Simulation summary

We ran r2SCAN on BaNi₂(AsO₄)₂ (space group #148) and found that its bulk modulus B is 70 GPa.

When Y3In (space group P63/mmc) is calculated with r2SCAN, the bulk modulus B is 51 GPa.

We ran r2SCAN on Hf5CuSb3 (space group P63/mcm) and found that its bulk modulus B is 133 GPa.

We ran r2SCAN+rVV10 on PdRh₂Se₄ (space group #227) and found that its bulk modulus B is 114 GPa.

When Hf₂Ag (space group #139) is calculated with PBEsol, the bulk modulus B is 125 GPa.

We ran r2SCAN on cubic NbC and found that its bulk modulus B is 313 GPa. Experiment gives it a bulk modulus of 296 GPa.

We ran r2SCAN on Hf3Zn11 (space group Cmmm) and found that its bulk modulus B is 110 GPa.

When GeSiTe₃ (space group #162) is calculated with r2SCAN, the bulk modulus B is 22 GPa.

When La₄As₃ (space group #220) is calculated with r2SCAN, the bulk modulus B is 65 GPa.

We ran r2SCAN on Lu₂CoRu₃ (space group #166) and found that its bulk modulus B is 170 GPa.

When LaGa₂ (space group #191) is calculated with r2SCAN+rVV10, the bulk modulus B is 76 GPa.

We ran r2SCAN on Ca8In3 (space group P-1) and found that its bulk modulus B is 27 GPa.

When Y₂NiRuO₆ (space group #14) is calculated with r2SCAN, the bulk modulus B is 191 GPa.

When RbCu₂Sb₂ (space group #12) is calculated with r2SCAN, the bulk modulus B is 31 GPa.

When LuTi₇V₁₆O₃₂ (space group #121) is calculated with r2SCAN+U, the bulk modulus B is 179 GPa.

When Rb4ZrSe4 (space group P42/nmc) is calculated with r2SCAN+rVV10, the bulk modulus B is 19 GPa.

When BaZn₂(AsO₄)₂ (space group #14) is calculated with r2SCAN, the bulk modulus B is 55 GPa.

We ran r2SCAN on BeZnSn₂As₄ (space group #82) and found that its bulk modulus B is 65 GPa.

When cubic Laves phase TaBe₂ is calculated with r2SCAN, the bulk modulus B is 174 GPa.

We ran r2SCAN on RuTeSe (space group #198) and found that its bulk modulus B is 131 GPa.

When Y₇WSi₈O₂₈ (space group #1) is calculated with r2SCAN, the bulk modulus B is 146 GPa.

We ran r2SCAN on Sr₃NdMn₂O₈ (space group #38) and found that its bulk modulus B is 146 GPa.

We ran r2SCAN on Mn₄Ni₁₅Sb (space group #123) and found that its bulk modulus B is 187 GPa.

We ran PBEsol on Ca₂Co₃O₈ (space group #12) and found that its bulk modulus B is 149 GPa.

When Y₂IrO₆ (space group #150) is calculated with r2SCAN, the bulk modulus B is 124 GPa.

When CuMg₂AlSe₄ (space group #82) is calculated with r2SCAN, the bulk modulus B is 59 GPa.

We ran r2SCAN on Sr₂Zn₃O₅ (space group #71) and found that its bulk modulus B is 124 GPa.

We ran r2SCAN on In₆TeO₁₂ (space group #148) and found that its bulk modulus B is 171 GPa.

We ran r2SCAN+rVV10 on Mo₃Se₄ (space group #148) and found that its bulk modulus B is 42 GPa.

We ran r2SCAN on AgZnGaS₃ (space group #8) and found that its bulk modulus B is 71 GPa.

We ran r2SCAN on Ti₆O₂N₃ (space group #12) and found that its bulk modulus B is 231 GPa.

We ran r2SCAN+rVV10 on AgAlSnSe₄ (space group #82) and found that its bulk modulus B is 34 GPa.